Crystal & Symmetry & System & Functional & Remark & Result \\
\hline
TiCl2 & - & Zr substituting for Ti in a sheet, 1 in 12 & rMS-RPBEl & - & valence band maximum below the vacuum level 4.1 eV \\
Mg2Al3B10 & P6/mmm & - & DFT (LDA) & - & N(E) within ~0.4 eV of E$_{F}$ 0.103 states/eV per atom \\
TiHf$_{2}$NbO$_{8}$ & Cmmm & - & MS-PBEl & - & max. atomic spin moment m$_{s}$ 0.824 Bohr magnetons \\
CoAu$_{2}$In$_{2}$ & P3m1 & Ga dopant on an Au site (11-fold site), site fraction 1/12 & DFT-r2SCAN & - & ΔE$_{sub}$ 0.1 eV \\
Fe$_{5}$Zn(010) slab & Cmmm & 17.8 Å slab & DFT-r2SCAN & doubtful: it includes the strain energy of another functional's geometry & surface energy per unit area 2.7 J m-2 \\
Ti2RhC & R-3m & - & SevenNet-0 (machine-learned potential) & - & lowest optical phonon frequency at Γ (imaginary shown as negative) 96.65 cm⁻¹ \\
AlAsO$_{4}$(100) slab & Cmmm & 6.0 Å slab & DFT-PBEsol & - & electron affinity (EA) 7.9 eV \\
YbBr$_{2}$(001) slab & Pnnm & 10.6 Å slab & sX-LDA & 4f levels left out & electron affinity (EA) 2.4 eV \\
KNa2P & Fm-3m & (110) surface, 10.1 Å film & HSE12s & - & electron affinity (EA) 2.1 eV \\
half-Heusler VRuSb & - & Ir dopant on a Ru site, site fraction 1/8 & DFT (LDA) & doubtful: it includes the strain energy of another functional's geometry & ΔE$_{sub}$ -0.2 eV \\
SrNi$_{2}$Ga$_{2}$ & Cmme & Pd dopant on a Ni site (5-fold site), site fraction 1/12 & DFT-r2SCAN & - & ΔE$_{sub}$ -1.0 eV \\
CaLa$_{3}$Se$_{4}$ & Pm-3m & neutral La antisite on the Ca site, 32-atom supercell, referenced to the pure elements & PET-OMAD-S (machine-learned potential) & - & formation enthalpy 0.3 eV \\
C40 CrSi$_{2}$ & - & Re dopant on a Si site, site fraction 1/18 & SCAN+rVV10 & doubtful: it includes the strain energy of another functional's geometry & ΔE$_{sub}$ 2.8 eV \\
LaRh$_{2}$P$_{2}$ & I4/mmm & - & BEEF-vdW & - & N(E) within ~0.4 eV of E$_{F}$ 0.425 states/eV per atom \\
MgCr$_{5}$Te$_{3}$Se$_{5}$ & Cm & - & DFT-r2SCAN & doubtful: the average over energy may be far from the value at the Fermi level itself, and can even change the other way & N(E) within ~0.4 eV of E$_{F}$ 0.175 states/eV per atom \\
Nb$_{3}$WMo$_{4}$ & P4/mmm & Ta dopant on a Mo site (8-fold site), 25% Ta doping & DFT-r2SCAN & - & N(E) within ~0.4 eV of E$_{F}$ 0.700 states/eV per atom \\
K$_{3}$Au$_{3}$As$_{2}$ & R-3m & - & DFT-r2SCAN & - & Hill shear modulus 9.88 GPa; E$_{Hill}$ 26.28 GPa; elastic tensor component C$_{11}$ 38.97 GPa; elastic tensor component C$_{12}$ 12.56 GPa; elastic tensor component C$_{13}$ 20.00 GPa; elastic tensor component C$_{33}$ 54.59 GPa \\
Ta$_{3}$TiC$_{3}$Si & Cm & neutral Ta-site vacancy (site 3 of 3), 24-atom supercell, referenced to the pure elements & DFT-HSE06 & doubtful: it includes the strain energy of another functional's geometry & formation enthalpy 4.4 eV \\
Cd$_{3}$Hg$_{2}$SeS$_{4}$ & Imm2 & - & Stillinger-Weber (force field) & - & transverse elastic wave velocity in the polycrystal 2.275 km/s; elastic Debye temperature θ$_{D}$ 256.4 K \\
Ca$_{3}$Pd$_{4}$Sn$_{2}$(010) slab & C2/m & 4.5 Å slab & DFT-PBEsol & doubtful & N(E) within ~0.2 eV of E$_{F}$ 0.425 states/eV per atom \\
SrCa$_{2}$Ga$_{9}$ & R-3m & - & DFT-PBEsol & - & theoretical E$_{gap}$ 0.0 eV \\
Hg2ZnS3 & C2 & Ga substituting for Hg, 12.5% Ga & HSE06+D3(BJ) & doubtful: the moment doesn't fit the electron count, so bands are partly filled on this k-mesh & theoretical width of the largest electronic gap close to E$_{F}$ 1.199 eV; theoretical ε(lowest unoccupied) − ε(highest occupied) 0.000 eV; total spin magnetic moment of the cell 0.500 Bohr magnetons; max. atomic spin moment m$_{s}$ 0.134 Bohr magnetons \\
RbScTe2 & P63/mmc & (11-20) surface, 6.4 Å film & r2SCAN+D3(BJ) & - & theoretical minimum direct band gap 1.108 eV \\
LaY$_{4}$Se$_{5}$(11-20) slab & R-3m & 6.1 Å slab & DFT-r2SCAN & - & N(E) within ~0.2 eV of E$_{F}$ 0.620 states/eV per atom \\
La3Pt2NiSn3 & - & (10-10) film, about 13 Å thick (on the ordered crystal's own axes), with Y for the outermost La & SOGGA & - & N(E) within ~0.2 eV of E$_{F}$ 0.530 states/eV per atom \\
Mg2C & P-3m1 & - & DFT-HSE06 & - & cell volume per atom 15 Å^3/atom \\
SnGe4Si & I-4m2 & (100) surface, 4.1 Å film, hydrogen-capped & MS1 & - & valence band maximum below the vacuum level 4.9 eV \\
MgSc2Ir & Fm-3m & (110) surface, 7.0 Å film & DFT-PBEsol & - & surface energy per unit area 1.3 J m-2 \\
Mg$_{2}$HgSe$_{3}$ & Cc & Tl dopant on a Hg site, site fraction 1/6 & optB86b-vdW & doubtful: it includes the strain energy of another functional's geometry & ΔE$_{sub}$ 0.4 eV \\
MnBi$_{2}$S$_{4}$ & P-1 & - & DFT-HSE06 & not the ground state & theoretical width of the largest electronic gap close to E$_{F}$ 2.000 eV; theoretical ε(lowest unoccupied) − ε(highest occupied) 2.000 eV; max. atomic spin moment m$_{s}$ 4.581 Bohr magnetons \\
In$_{3}$P$_{2}$As & Pmm2 & neutral P-site vacancy (site 1 of 3), 24-atom host supercell & DFT (LDA) & doubtful & total spin magnetic moment of the cell 0.242 Bohr magnetons; max. atomic spin moment m$_{s}$ 0.038 Bohr magnetons \\
Sc$_{4}$SbTe$_{3}$ & I4/mmm & - & DFT-PBEsol & - & elastic tensor component C$_{33}$ 164.5 GPa; elastic tensor component C$_{44}$ 18.91 GPa; ν$_{VRH}$ 0.290; longitudinal sound velocity v$_{l}$ (polycrystalline) 4.471 km/s; transverse elastic wave velocity in the polycrystal 2.429 km/s; elastic Debye temperature θ$_{D}$ 278.0 K \\